Computed values

With ωB97M-V/SMD//B3LYP-D4, we obtain for the first transition state in the aqueous cleavage of the Si-Si bond of SiH2(SiH3)-SiH3 (a cluster model of silicon) by H2F3⁻ (3 further explicit waters, etchant at 1 mol/L, associative path; at this point: Si-F forms and 2 H transfers) a Si-Si Wiberg bond order (bond to the leaving group) of 0.99, an intrinsic atomic orbital charge on the central Si of 0.40 e, an intrinsic atomic orbital charge on the leaving Si of 0.36 e and a Si-F Wiberg bond order (forming bond) of 0.18. Calculations on an F atom (in C5HF6O2; bonded to C; one of 6 alike) of reacted hexafluoroacetylacetone (enol) (split into C5HF6O2 (on In and Zn) and H (on O)) on bare a-InGaZnO4 (adsorbed at an areal density of 0.86/nm²) with HSE06 ΔSCF on r2SCAN+rVV10 geometries (remark: not checked against measurements; one small patch, and a learned potential made the glass; other products may be lower) yield a core-level F 1s binding-energy shift (relative to F bonded to C in gaseous Hhfac, 1.35 Å from its heavy neighbour) of -0.59 eV. With ωB97M-V//ωB97X-D3(BJ), we obtain for the product complex in the Ir(SiH3)(CO)3 + SiH3CH2CHCH2 silylation channel of the gas-phase Ir(CH2CHCH2)(CO)3 + Si2H6 reaction (singlet spin state) (remark: not checked against measurements) an enthalpy at 298 K relative to the separated reactants of -113.4 kJ/mol. Calculations on the breaking of the Si–O bond by aqueous H3PO4 in a Si(NH2)(OH)2-OSiH3 cluster representing silicon oxynitride (3 extra explicit H2O, [etchant] = 1 M, associative pathway) with ωB97M-V/C-PCM//B3LYP-D4 (remark: this method missed its lab check; in ωB97M-V/SMD it lies below a neighboring minimum, so is no barrier from that side) yield a Gibbs energy of the second transition state relative to the separated reactants (H transfer, 25 °C) of 21.6 kJ/mol. With DLPNO-CCSD(T)/CBS//B3LYP-D4 plus ωB97M-V/SMD solvation, we obtain for the reaction HCl + Sn(OH)3(OSi(OH)3) → Si(OH)4 + SnCl(OH)3 in aqueous solution (solutes in molecular (undissociated) form, 1 M in pure water, implicit solvation only) (remark: checked against only a few measurements) a Gibbs energy of reaction at 25 °C of -58.1 kJ/mol. With transition-state theory on rev-vdW-DF2//r2SCAN+rVV10, we obtain for the reaction O-H* + MoF6 → O-MoF5* + HF at a full inhibitor layer of ethanol (bound by EtOH + OH* → C2H5O* + H2O; 3.4 per nm²) on amorphous SiO2 with 4.1 OH per nm² (1.45 nm² cell, gas at 10 Pa) (remark: not checked against measurements; one patch of a glass that a learned potential made; the slab has a lower form; with estimated vibrations) a log10 of the rate constant of the reaction from the adsorbed state in s⁻¹ (400 °C) of -0.4. With RPBE//rev-vdW-DF2, we obtain for CH adlayer on the N/Ti-terminated TiN(100) surface (A = 1.07 nm²) (remark: not checked against measurements) a mean formation energy per adsorbate (0.9 per nm², against CH4(g) and H2(g)) of 2.87 eV, a mean formation energy per adsorbate (3.7 per nm², against CH4(g) and H2(g)) of 2.86 eV, a mean formation energy per adsorbate (5.6 per nm², against CH4(g) and H2(g)) of 2.88 eV, a mean formation energy per adsorbate (7.5 per nm², against CH4(g) and H2(g)) of 2.90 eV, a mean formation energy per adsorbate (9.3 per nm², against CH4(g) and H2(g)) of 2.96 eV and a mean formation energy per adsorbate (11.2 per nm², against CH4(g) and H2(g)) of 3.00 eV. With HSE06 (relaxed in HSE06), we obtain for oxygen vacancy in amorphous In–Ga–Zn–O (In:Ga:Zn = 3:1:2) (averaged across samples) (remark: a learned potential made the glass; not checked against measurements) a long-range migration barrier from the deepest site (charge +2) of 1.49 eV.